Sr2ZnTeO6 (space group Fm-3m) was studied in revTPSS, where its orientationally averaged effective hole mass (harmonic average) equals 1.071 mₑ. The (100) surface plane of NiPtCo (space group P4/nmm, #129) (3.9 Å thick film) was studied in DFT-PBEsol, where its workfunction equals 4.8 eV. Within DFT-r2SCAN, a slab model of the (010) surface of Hg₂CdTe₃ (thickness ≈ 14 Å, indexed as {110} in the underlying cubic cell, S substituted for the outermost Te) is found to have an ionisation energy of 5.4 eV. Within DFT-r2SCAN, Cd₂Al₂Mg₃ (space group Cm, #8) (remark: doubtful: it includes the strain energy of another functional's geometry) is found to have a mixing enthalpy with respect to C2/m Mg₃Al₄ and C2/m Mg₃Cd₄ of 39.42 meV atom⁻¹. Within DFT-PBEsol, nickel (Ni) is found to have a total magnetic moment per atom of 0.6 Bohr magnetons per atom. When it is measured, the saturation moment per atom is 0.62 μB (ground state). Within DFT-PBE, a slab model of the (100) surface of CaCO (~9 Å thick) is found to have an electronic DOS in a window of about ±0.2 eV centered on the Fermi energy of 0.550 states/eV per atom. Within DFT-PBE, AlGa3Sb4 (space group P-43m) is found to have a unit-cell parameter a of 6.211 Å, a mass per unit volume of 5.013 g/cc, an average distance from each atom to its closest neighbor of 2.689 Å and a mean bond length at the Al site for 4-fold coordination of 2.689 Å. A freestanding sheet of 2H-tin disulfide (2L) was studied in PBE0@PBE, where its computed band-gap energy equals 2.9 eV. In the lab, SnS2 (P-3m1) shows a band gap of 2.27 eV (monolayer). Within MACE-MPA-0 (machine-learned potential), Zn₂CdMgGe₂O₈ (space group Imm2, #44) is found to have a mean atomic volume of 12 Å3/atom. Within DFT-PBEsol, the (11-20) surface of InGaPSb (space group R3m) (6.3 Å film) is found to have an average distance from each atom to its closest neighbor of 2.502 Å, a slab thickness between the outermost nuclei of 5.168 Å and a shortest nearest-neighbor distance of 2.370 Å. Ti₃Zr₂HfN₆ (space group C2/m, #12) was studied in DFT-PBEsol, where its shortest nearest-neighbor distance equals 2.048 Å. A neutral O vacancy in a sheet of Bi2OS2 (20-atom cell, from the pure elements) was studied in DFT-PBE, where its ΔE_f equals 3.3 eV.